According to DFT (r2SCAN), osmium (Os) (No. 194) (remark: not checked against measurements) has a bulk ballistic conductance per unit area along [0001] at room temperature of 1.44 ×10¹⁵ S/m².
At the DFT (r2SCAN) level, zirconium mononitride (ZrN) (No. 225) (remark: not checked against measurements) shows a bulk ballistic conductance per unit area along [111] at room temperature of 1.16 ×10¹⁵ S/m².